Computed values

NbHfSe4 (No. 10), 2D sheet, 2 layers / PBE+D3(BJ) / work function 5.00 eV
NbTa2CN2 (No. 38), (010)-oriented surface, 18.5 Å film / DFT-PBE / work function 4.50 eV